3C-SiC (F-43m) with In on 3.7% of the C sites (1.8×10²¹ cm⁻³), periodic array of neutral dopants, at the undoped r2SCAN lattice, no spin-orbit coupling
functional: LAK on r²SCAN geometries
remark: not checked against measurements
In contribution to the conduction band minimum: 6.7 %
conduction band edge spin splitting (minority minus majority): 0.043 eV

4H-SiC (P63mc) with In on 2.08% of the Si sites (1.0×10²¹ cm⁻³), periodic array of neutral dopants, site beside 4 C (hexagonal), at the undoped r2SCAN lattice, site symmetry 3m, no spin-orbit coupling
functional: LAK on r²SCAN geometries
remark: not checked against measurements; another form is close in energy, and other methods may prefer it
In contribution to the conduction band minimum: 1.2 %
conduction band edge spin splitting (minority minus majority): 0.001 eV

4H-SiC (space group P6₃mc) in which In replaces 2.78% of the C atoms (1.3×10²¹ cm⁻³), periodically repeated neutral dopants, h site coordinated by 4 Si, r2SCAN lattice constants of the pristine host, site symmetry 3m, no SOC
functional: r2SCAN
remark: not checked against measurements; another form is close in energy, and other methods may prefer it
In contribution to the conduction band minimum: 7.6 %
conduction band edge spin splitting (minority minus majority): 0.018 eV

4H-SiC (P63mc) with In on 2.08% of the C sites (1.0×10²¹ cm⁻³), periodic array of neutral dopants, site beside 4 Si (hexagonal), at the undoped r2SCAN lattice, site symmetry 3m, no spin-orbit coupling
functional: r2SCAN
remark: not checked against measurements; another form is close in energy, and other methods may prefer it
In contribution to the conduction band minimum: 3.8 %
conduction band edge spin splitting (minority minus majority): 0.015 eV